Computed values

compound	symmetry	case	functional	remark	substitutional energy [eV]
FeZnSn2O6	R3	Co substituting for Fe, 1 in 4	r2SCAN meta-GGA	doubtful: the cells may differ in a second way, such as a distortion that only some of them made, so their differences needn't come from the stated change	-0.53
BaIrP	P2_13, #198	phosphorus-site boron (B_P), 1/8 substitution	r²SCAN+SOC	doubtful: it includes the strain energy of another functional's geometry	2.95
YScSe2	P4/mmm	Te substituting for Se (next to 2 Sc and 4 Y), 1 in 16	MACE-MPA-0 (machine-learned potential)	-	1.16
TaNb2WS8	Pmm2, #25	sulfur-site phosphorus (P_S) (next to 1 Nb and 2 Ta), 1/16 substitution	HSE06 hybrid DFT	doubtful: it includes the strain energy of another functional's geometry	2.14
YPdZnGe2	I-4m2	Si substituting for Ge, 1 in 10	HSE06 hybrid DFT	-	-0.20
Nb2VMo	F-43m, #216	vanadium-site zirconium (Zr_V), 1/8 substitution	vdW-DF3-opt2	-	0.42
In2Ga2Al3N7	Cm, #8	aluminum-site germanium (Ge_Al) (site 3 of 3), 1/6 substitution	HSE06 hybrid DFT	doubtful: it includes the strain energy of another functional's geometry	4.04
Ga8P2As3Sb3	Pm, #6	gallium-site tin (Sn_Ga) (site 1 of 8), 1/16 substitution	optB88-vdW	doubtful: it includes the strain energy of another functional's geometry	0.90
AuTlSb	Pna2_1, #33	thallium-site lead (Pb_Tl) (site 2 of 2), 1/8 substitution	AM05	doubtful: it includes the strain energy of another functional's geometry	0.20
Cu3AsS4	I-42m	Ge substituting for Cu (site 1 of 2), 1 in 12	r2SCAN meta-GGA	-	1.30
LaSc2Ga2	I4/mmm, #139	scandium-site zirconium (Zr_Sc), 1/10 substitution	r²SCAN+SOC	doubtful: it includes the strain energy of another functional's geometry	0.35
beta-Lu2Si2O7	-	silicon-site lithium (Li_Si), 1/6 substitution	r2SCAN meta-GGA	doubtful: the cell isn't fully relaxed	11.11